Simulation summary

## substitutional aluminum at the Hf site in the 180° polarization domain wall lying on (110) in Pca2_1 HfO₂, with the tetragonal pattern reversed and the polar layers in register, charge -1, defect at (0, 0, 0) of the non-polar parent's cell, one defect per 73 Å² of wall
LDA on r²SCAN+rVV10 geometries results
remark: not checked against measurements; uncorrected for its images' field, which can attract the wall
binding energy of the defect to the domain wall, positive for attraction: 0.087 eV
absolute energy difference between the two domains: 0.001 eV

## Mg replacing a host Li atom at the 180° domain wall lying in the (11-20) plane of ferroelectric LiNbO₃ (R3c), the Y wall, charge +1, defect at (0.25, 0.25, 0.25) of the non-polar parent's rhombohedral cell, one defect per 82 Å² of wall
PBEsol on r²SCAN+rVV10 geometries results
remark: not checked against measurements; uncorrected for its images' field, which can attract the wall
binding energy of the defect to the domain wall, positive for attraction: 0.000 eV
absolute energy difference between the two domains: 0.003 eV

## Y in place of Zr paired with a vacancy of O at the 180° domain wall on (010) in polar orthorhombic (Pca21) ZrO2, with the tetragonal pattern kept and the polar layers in register, charge +1, defect at (0, 0, 0) and (-0.25, -0.25, -0.25) of the non-polar parent's cell, 3-fold O site, one defect per 54 Å² of wall
r²SCAN on r²SCAN+rVV10 geometries results
remark: not checked against measurements; the defect's form is only metastable; the wall slides freely from some places; uncorrected for its images' field, which can attract the wall
binding energy of the defect to the domain wall, positive for attraction: 1.112 eV

## substitutional zirconium at the Hf site in the 180° polarization domain wall lying on (010) in Pca2_1 HfO₂, with the tetragonal pattern kept and the polar layers in register, at -1% biaxial strain across the polar axis, charge 0, defect at (0, 0, 0) of the non-polar parent's cell, one defect per 53 Å² of wall
PBEsol on r²SCAN+rVV10 geometries results
remark: not checked against measurements
binding energy of the defect to the domain wall, positive for attraction: 0.029 eV
absolute energy difference between the two domains: 0.000 eV

## Hf_Ga at the 180° (10-10) domain wall in wurtzite GaN, the zigzag inversion boundary IDB*, charge +1, one defect per 99 Å² of wall
LDA on r²SCAN+rVV10 geometries results
remark: not checked against measurements; uncorrected for its images' field, which can attract the wall
binding energy of the defect to the domain wall, positive for attraction: 0.082 eV
absolute energy difference between the two domains: 0.000 eV

## a vacancy of O at the 180° domain wall on (010) in polar orthorhombic (Pca21) HfO2, with the tetragonal pattern kept and the polar layers in register, charge +2, defect at (0.25, 0.75, 0.25) of the non-polar parent's cell, 3-fold O site, one defect per 106 Å² of wall
LDA on r²SCAN+rVV10 geometries results
remark: not checked against measurements; a lower form on the path isn't counted; uncorrected for its images' field, which can attract the wall
binding energy of the defect to the domain wall, positive for attraction: 0.380 eV

## substitutional strontium at the Zr site in the 180° polarization domain wall lying on (010) in Pca2_1 ZrO₂, with the tetragonal pattern reversed and the polar layers in register, which is locally Pbca, charge -2, defect at (0, 0, 0) of the non-polar parent's cell, one defect per 54 Å² of wall
PBEsol on r²SCAN+rVV10 geometries results
remark: not checked against measurements; uncorrected for its images' field, which can attract the wall
binding energy of the defect to the domain wall, positive for attraction: 0.100 eV
absolute energy difference between the two domains: 0.000 eV

## La_Ga at the 180° (10-10) domain wall in wurtzite GaN, the zigzag inversion boundary IDB*, charge 0, one defect per 99 Å² of wall
r²SCAN on r²SCAN+rVV10 geometries results
remark: not checked against measurements
binding energy of the defect to the domain wall, positive for attraction: 0.133 eV
absolute energy difference between the two domains: 0.000 eV

## substitutional hafnium at the Zr site in the 180° polarization domain wall lying on (110) in Pca2_1 Hf₀.₅Zr₀.₅O₂, with the tetragonal pattern reversed and the polar layers in register, cations ordered in planes that alternate along c, charge 0, defect at (0.5, 0, 0.5) of the non-polar parent's cell, one defect per 74 Å² of wall
r²SCAN on r²SCAN+rVV10 geometries results
remark: not checked against measurements
binding energy of the defect to the domain wall, positive for attraction: 0.007 eV
absolute energy difference between the two domains: 0.000 eV

## substitutional neodymium at the Hf site in the 180° polarization domain wall lying on (010) in Pca2_1 Hf₀.₅Zr₀.₅O₂, with the tetragonal pattern reversed and the polar layers in register, which is locally Pbca, cations ordered in planes that alternate along c, charge -1, defect at (0, 0, 0) of the non-polar parent's cell, one defect per 53 Å² of wall
r²SCAN on r²SCAN+rVV10 geometries results
remark: not checked against measurements; uncorrected for its images' field, which can attract the wall
binding energy of the defect to the domain wall, positive for attraction: 0.067 eV
absolute energy difference between the two domains: 0.000 eV

## substitutional lead at the Hf site in the 180° polarization domain wall lying on (010) in Pca2_1 Hf₀.₅Zr₀.₅O₂, with the tetragonal pattern reversed and the polar layers in register, which is locally Pbca, cations ordered in planes that alternate along c, charge 0, defect at (0, 0, 0) of the non-polar parent's cell, one defect per 53 Å² of wall
PBEsol on r²SCAN+rVV10 geometries results
remark: not checked against measurements
binding energy of the defect to the domain wall, positive for attraction: 0.015 eV
absolute energy difference between the two domains: 0.000 eV

## substitutional titanium at the Hf site in the 180° polarization domain wall lying on (010) in Pca2_1 HfO₂, with the tetragonal pattern kept and the polar layers in register, charge 0, defect at (0, 0, 0) of the non-polar parent's cell, one defect per 53 Å² of wall
PBEsol on r²SCAN+rVV10 geometries results
remark: not checked against measurements
binding energy of the defect to the domain wall, positive for attraction: 0.256 eV
absolute energy difference between the two domains: 0.001 eV

## vacant N site at the (10-10)-oriented 180° domain wall in w-AlN, the zigzag inversion boundary IDB*, charge +1, one defect per 93 Å² of wall
HSE06 on r²SCAN+rVV10 geometries results
remark: not checked against measurements; uncorrected for its images' field, which can attract the wall
binding energy of the defect to the domain wall, positive for attraction: 0.212 eV
absolute energy difference between the two domains: 0.000 eV

## proton bound to O at the 180° domain wall on (11-20) in R3c LiTaO3, the Y wall, charge +1, defect at (0.625, 0.875, 0.25) of the non-polar parent's rhombohedral cell, one defect per 81 Å² of wall
r²SCAN+rVV10 results
remark: not checked against measurements; the defect changes its form as the wall passes; uncorrected for its images' field, which can attract the wall
binding energy of the defect to the domain wall, positive for attraction: 0.132 eV
absolute energy difference between the two domains: 0.002 eV

## La_Zr–V_O pair at the 180° (010) DW in polar o-phase ZrO₂ (Pca2_1), with the tetragonal pattern reversed and the polar layers in register, which is locally Pbca, charge +1, defect at (0, 0, 0) and (0.25, -0.25, 0.25) of the non-polar parent's cell, 3-fold O site, one defect per 54 Å² of wall
LDA on r²SCAN+rVV10 geometries results
remark: not checked against measurements; the defect's form is only metastable; uncorrected for its images' field, which can attract the wall
binding energy of the defect to the domain wall, positive for attraction: 0.061 eV
absolute energy difference between the two domains: 0.001 eV

## Al vacancy complexed with substitutional O on the N site at the 180° (11-20) domain wall in wurtzite AlN, the armchair inversion boundary, charge -2, defect at (0.333, 0.667, 0) and (-0.333, 0.333, 0) of the non-polar parent's cell, one defect per 107 Å² of wall
HSE06 on r²SCAN+rVV10 geometries results
remark: not checked against measurements; uncorrected for its images' field, which can attract the wall
binding energy of the defect to the domain wall, positive for attraction: 0.401 eV
absolute energy difference between the two domains: 0.000 eV

## Hf_Al at the 180° (10-10) domain wall in wurtzite AlN, the zigzag inversion boundary IDB*, at -2% biaxial strain across the polar axis, charge +1, one defect per 92 Å² of wall
HSE06 on r²SCAN+rVV10 geometries results
remark: not checked against measurements; uncorrected for its images' field, which can attract the wall
binding energy of the defect to the domain wall, positive for attraction: 0.020 eV
absolute energy difference between the two domains: 0.000 eV

## pair of Mg and Hf atoms, each substituting for Ga, at the 180° domain wall on the (10-10) plane of wurtzite GaN, the zigzag inversion boundary IDB*, charge 0, defect at (0.333, 0.667, 0) and (-0.333, 0.333, -0.5) of the non-polar parent's cell, one defect per 99 Å² of wall
r²SCAN+rVV10 results
remark: not checked against measurements; a deeper place may be missing
binding energy of the defect to the domain wall, positive for attraction: 0.106 eV

## substitutional tantalum at the Zr site in the 180° polarization domain wall lying on (010) in Pca2_1 ZrO₂, with the tetragonal pattern reversed and the polar layers in register, which is locally Pbca, charge +1, defect at (0, 0, 0) of the non-polar parent's cell, one defect per 54 Å² of wall
r²SCAN+rVV10 results
remark: not checked against measurements; uncorrected for its images' field, which can attract the wall
binding energy of the defect to the domain wall, positive for attraction: -0.005 eV
absolute energy difference between the two domains: 0.001 eV

## C_N at the 180° (21-30) domain wall in wurtzite AlN, an IDB* with a kink every 2½ cells, whose step moves those kinks, charge -1, one defect per 82 Å² of wall
HSE06 on r²SCAN+rVV10 geometries results
remark: not checked against measurements; uncorrected for its images' field, which can attract the wall
binding energy of the defect to the domain wall, positive for attraction: 0.010 eV
absolute energy difference between the two domains: 0.000 eV

## Sc_Al at the 180° (21-30) domain wall in wurtzite AlN, an IDB* with a kink every 2½ cells, whose step moves those kinks, at -2% biaxial strain across the polar axis, charge 0, one defect per 81 Å² of wall
r²SCAN on r²SCAN+rVV10 geometries results
remark: not checked against measurements
binding energy of the defect to the domain wall, positive for attraction: 0.038 eV
absolute energy difference between the two domains: 0.000 eV

## substitutional gadolinium at the Hf site in the 180° polarization domain wall lying on (100) in Pca2_1 HfO₂, with the tetragonal pattern kept and the polar layers in register, charge -1, defect at (0.5, 0, 0.5) of the non-polar parent's cell, one defect per 51 Å² of wall
r²SCAN on r²SCAN+rVV10 geometries results
remark: not checked against measurements; the fixed cell favours places midway through a step; uncorrected for its images' field, which can attract the wall
binding energy of the defect to the domain wall, positive for attraction: 0.048 eV

## Hf replacing a host Nb atom at the 180° domain wall lying in the (11-20) plane of ferroelectric LiNbO₃ (R3c), the Y wall, charge -1, defect at (0.5, 0.5, 0.5) of the non-polar parent's rhombohedral cell, one defect per 82 Å² of wall
LDA on r²SCAN+rVV10 geometries results
remark: not checked against measurements; uncorrected for its images' field, which can attract the wall
binding energy of the defect to the domain wall, positive for attraction: 0.088 eV
absolute energy difference between the two domains: 0.004 eV

## Ga_Al at the 180° (21-30) domain wall in wurtzite AlN, an IDB* with a kink every 2½ cells, whose step moves those kinks, charge 0, one defect per 82 Å² of wall
LDA on r²SCAN+rVV10 geometries results
remark: not checked against measurements
binding energy of the defect to the domain wall, positive for attraction: 0.001 eV
absolute energy difference between the two domains: 0.000 eV